With ωB97X-D3(BJ), we obtain for an intermediate of the gas-phase silylation Rh(hfac)(CO)2 + SiH2Cl2 → Rh(SiHCl2)(CO)2 + Hhfac (singlet, whose only reacting bonds are the old Rh-O and the new Rh-Si; Hhfac: hexafluoroacetylacetone (enol), hfac: hexafluoroacetylacetonate) a H-O bond distance (bond that forms during the reaction) of 2.56 Å and a Mayer bond order for the hydrogen–oxygen bond established in the course of the reaction of 0.00.
With rev-vdW-DF2//r²SCAN+rVV10, we obtain for the reaction GeH3Cl(g) → GeH3* + Cl* (dissociative adsorption; GeH3 goes to the Si rest atom and Cl to the Si adatom) at an adatom and the nearest rest atom (bare Si and bare Si) on clean Si(111)-2×2 with adatoms (1.54 nm² cell) (remark: not checked against measurements) an adsorption energy of the reactant before it reacts (negative values mean binding) of -0.34 eV and a reaction energy ΔE, separated reactants → product of -2.29 eV.
Calculations on a surface O atom (bonded to 3 Zn, and to Al of the adsorbate; 0.8 Å below the adsorbate-free surface's top heavy atom) beside the adsorbed product of the step AlMe2* → AlMe* + Me* (earlier: AlMe3 monomer dissociates at its bond to Me) on bare wurtzite ZnO(10-10) (coverage 0.75 per nm²) with HSE06 ΔSCF on r²SCAN+rVV10 geometries (remark: its lab check passed, but had no case like this; the product may have lower forms) yield an O 1s core ionization energy (relative to the vacuum level of the surface with no adsorbate, calibrated using one experimental peak) of 536.02 eV and a binding energy offset of the oxygen 1s photoemission peak from the substrate's own peak of 0.65 eV.
Calculations on the removal of one surface atom as SiF4(g) on α-quartz SiO2(0001) with 9.7 F per nm², after replacing 2.1 O per nm² by 2 F each (1.44 nm² cell) with rev-vdW-DF2//r²SCAN+rVV10 (remark: not checked against measurements; an upper bound) yield a lowest-energy removal cost among the sites examined, any ligands taken off the surface of 1.54 eV.
With PBE0-D3(BJ)/SMD//B3LYP-D4, we obtain for OH⁻-mediated Si–O bond scission in the SiO2 model cluster SiF3-OSiH3 in water (A-type (associative) path, +1 explicit H2O, 1 M etchant) (remark: this method missed its lab check; the change with temperature is unreliable; with so few waters the barrier may be far off) a decadic logarithm of the Eyring–Polanyi rate per bond in s⁻¹ at 80 °C with etchant at 1 mol dm⁻³ of 1.1.
Calculations on an ordinary bond between two Ge atoms close to where nitrided GeO2 meets the (001) face of germanium (site in the amorphous GeO2 film, 0.1 Å off interface 2, bonds to 3 germanium and 1 oxygen) with HISS (remark: one site in one model; a metastable level in HSE06; not converged with the cell's size; the same calculation in HSE06 missed its lab check) yield a trap energy E_T − E_V for the -1/-2 transition, referenced to the Ge valence band of 0.70 eV.
With r2SCAN, we obtain for AlSb:Te (F-43m, [Te] = 1.1×10²¹ cm⁻³, 6.25% of the Sb sublattice) (neutral dopants in a periodic supercell, lattice constants fixed at the undoped r2SCAN+rVV10 values, without SOC) (remark: the same calculation in HSE06 missed its lab check) a computed E_g(charged) − E_g(neutral) for the undoped host with as many extra electrons in jellium of -0.016 eV.
Calculations on a Cl atom (bonded to 3 W of the surface; one of 4 alike) of reacted SnCl4 (split into Sn (on W) and 4 × Cl (on W)) on adsorbate-free W(110) (at a coverage of 0.88/nm²) with r²SCAN ΔSCF on r²SCAN+rVV10 geometries (remark: not checked against measurements; other products may be lower) yield a ΔBE(Cl 2p3/2) vs. Cl bonded to Sn in SnCl4(g) (adsorbate-free surface work function Φ added) of -1.79 eV, a Cl 2p3/2 BE shift, initial-state part (adsorbate-free surface WF added, reference: Cl bonded to Sn in gas-phase SnCl4) of 1.03 eV and a Cl 2p3/2 BE shift due to final-state effects, referenced to Cl bound to Sn in SnCl4 vapor (WF of the adsorbate-free surface added to the BE) of -2.82 eV.